Simulation summary

At the r2SCAN+U level, Tl2Ni(SeO4)2·6H2O (P21/c) shows a net spin moment of 0.06 μB/atom. According to r2SCAN+U, Li6CoOF6 (No. 12) has a net spin moment of 0.00 μB/atom. At the r2SCAN level, CuAuF4 (No. 2) shows a net spin moment of 0.00 μB/atom. According to r2SCAN+rVV10, Na2Ir(OH)6 (P-1) has a net spin moment of 0.00 μB/atom. According to r2SCAN, Na4Sc3CrSe8 (No. 166) has a net spin moment of 0.00 μB/atom. At the r2SCAN level, ZrCr2 (No. 63) shows a net spin moment of 0.05 μB/atom. At the r2SCAN+U level, Ag3FeCl2F6 (No. 12) shows a net spin moment of 0.26 μB/atom. According to r2SCAN, SrCo2Sb2 (I4/mmm) has a net spin moment of 0.39 μB/atom.